Calculated properties

At the HISS level, B on Mg's site in MgO (Fm-3m) (net spin 0 μB at charge +1 and 1 μB at charge 0) (remark: from an extrapolated curve; such barriers missed their lab check, and real ones can be far lower) shows a classical electron trapping barrier from configuration-coordinate potential energy curves, defect charge +1 before capture of 0.05 eV, an Eb (Marcus), electron capture, q = +1 of 0.05 eV and a non-radiative hole-capture barrier by Marcus theory, starting from charge state 0 of 2.16 eV.

According to HISS, substitutional Ca on the Hf site neighboring an interstitial F atom in monoclinic HfO2 (spin state with total moment 1 μB for defect charge -2 and 0 μB for defect charge -3, metastable form of the defect at charge -3) (remark: one charge is never the lowest (negative U); such barriers missed their lab check, and real ones can be far lower) has a classical electron trapping barrier from configuration-coordinate potential energy curves, defect charge -2 before capture of 0.38 eV and an Eb (Marcus), electron capture, q = -2 of 0.52 eV.

According to hybrid DFT (HSE06), substitutional N on the O site in anatase (O2Ti) (N↑ − N↓ equivalent to 0 μB at q = +7 and 1 μB at q = +6) (remark: it has rearranged away from the named sites; the same atoms are lower as another defect; one charge is never the lowest (negative U); an unsure charge correction; one vibration describes it poorly; the host also self-traps holes; such barriers missed their lab check, and real ones can be far lower) has a classical activation energy for hole capture at charge +6, from the CC diagram of 0.00 eV.

According to DD-r2SCAN, substitutional Se on the O site in β-Ga2O3 (C2/m, no. 12) (oxygen site having 3 gallium neighbours, mean distance 1.91 Å, excess of spin-up over spin-down worth 1 μB at charge +1 and 0 μB at charge 0) (remark: one charge is never the lowest (negative U); the host also self-traps holes; from an extrapolated curve; such barriers missed their lab check, and real ones can be far lower) has a classical activation energy for hole capture at charge 0, from the CC diagram of 0.39 eV.

According to DD-r2SCAN, substitutional Sb on the Zr site in monoclinic O2Zr (P21/c, no. 14) (N↑ − N↓ equivalent to 1 μB at q = 0 and 0 μB at q = -1) (remark: one charge is never the lowest (negative U); the host also self-traps holes; such barriers missed their lab check, and real ones can be far lower) has a classical activation energy for hole capture at charge -1, from the CC diagram of 1.28 eV and a non-radiative hole-capture barrier by Marcus theory, starting from charge state -1 of 0.83 eV.

According to HISS, an Y monovacancy in cubic O3Y2 (yttrium site having 6 oxygen neighbours, mean distance 2.28 Å, excess of spin-up over spin-down worth 1 μB at charge -2 and 0 μB at charge -3) (remark: one charge is never the lowest (negative U); such barriers missed their lab check, and real ones can be far lower) has a classical electron trapping barrier from configuration-coordinate potential energy curves, defect charge -2 before capture of 1.36 eV and an Eb (Marcus), electron capture, q = -2 of 1.32 eV.

At the HISS level, C at a substitutional site neighboring P at a substitutional site in alpha-Ge (N↑ − N↓ equivalent to 0 μB at q = +1 and 1 μB at q = 0) (remark: a lower electronic state was found; the pair isn't bound at some charges; one vibration describes it poorly; from an extrapolated curve; such barriers missed their lab check, and real ones can be far lower) shows a classical electron trapping barrier from configuration-coordinate potential energy curves, defect charge +1 before capture of 0.04 eV, an Eb (Marcus), electron capture, q = +1 of 0.01 eV and a non-radiative hole-capture barrier by Marcus theory, starting from charge state 0 of 0.06 eV.

At the hybrid DFT (HSE06) level, substitutional C on the N site neighboring a N monovacancy in β-N4Si3 (3-fold Si-coordinated N site (mean distance 1.74 Å) and 3-fold Si-coordinated N site (mean distance 1.74 Å), total magnetic moment 0 μB for q = -2 and 1 μB for q = -3) (remark: the pair isn't bound at some charges; such barriers missed their lab check, and real ones can be far lower) shows a classical electron trapping barrier from configuration-coordinate potential energy curves, defect charge -2 before capture of 0.14 eV and an Eb (Marcus), electron capture, q = -2 of 0.13 eV.

According to hybrid DFT (HSE06), substitutional Mo on the Sn site in rutile O2Sn (P42/mnm, no. 136) (N↑ − N↓ equivalent to 1 μB at q = +1 and 2 μB at q = 0) (remark: such barriers missed their lab check, and real ones can be far lower) has a classical electron trapping barrier from configuration-coordinate potential energy curves, defect charge +1 before capture of 0.12 eV, an Eb (Marcus), electron capture, q = +1 of 0.12 eV, a classical activation energy for hole capture at charge 0, from the CC diagram of 1.03 eV and a non-radiative hole-capture barrier by Marcus theory, starting from charge state 0 of 1.03 eV.

At the DFT (r2SCAN) level, substitutional N on the O site in HfO4Zr (Pc, no. 7) (O site, 2 Hf + 1 Zr neighbours at a mean 2.11 Å, net moment 1 μB at charge +2 and 0 μB at charge +1, metastable form at charge +2) (remark: such barriers missed their lab check, and real ones can be far lower) shows a classical electron trapping barrier from configuration-coordinate potential energy curves, defect charge +2 before capture of 1.31 eV and an Eb (Marcus), electron capture, q = +2 of 1.15 eV.

According to hybrid DFT (HSE06), Bi on La's site in hexagonal La2O3 (P-3m1) (net spin 0 μB at charge +2 and 1 μB at charge +1) (remark: one charge is never the lowest (negative U); one vibration describes it poorly; the host also self-traps holes; such barriers missed their lab check, and real ones can be far lower) has a classical activation energy for hole capture at charge +1, from the CC diagram of 0.00 eV and a non-radiative hole-capture barrier by Marcus theory, starting from charge state +1 of 0.01 eV.

At the DD-r2SCAN level, F on O's site in wurtzite BeO (P63mc) (net spin 0 μB at charge +1 and 1 μB at charge 0) (remark: one charge is never the lowest (negative U); the carrier changes its orbital on the way; from an extrapolated curve; such barriers missed their lab check, and real ones can be far lower) shows a classical electron trapping barrier from configuration-coordinate potential energy curves, defect charge +1 before capture of 0.01 eV and an Eb (Marcus), electron capture, q = +1 of 0.02 eV.